Task: estimate the LAK on r2SCAN geometries result for a Zn atom (with a share of the trapped electrons; neighbours O at 2.00, 2.00 and 2.40 Å; nearest metal In at 2.61 Å; 3.88 Å from the defect) at interstitial H (charge -1; as a hydroxyl; nearest metals Zn at 2.3 Å, Ga at 2.3 Å, In at 2.6 Å, In at 2.8 Å and In at 2.8 Å) in a-InGaZnO4 at a low density of 4.75 g/cm³ (remark: such values missed their lab check; a learned potential made the glass; it may ionize in a larger cell; metals trap two of the electrons, and in HSE06 such forms are almost never as stable as charge +1; includes a lasting rearrangement of the glass).
Answer: quadrupole coupling C_Q of ⁶⁷Zn 29.9 MHz and field-gradient asymmetry η 0.47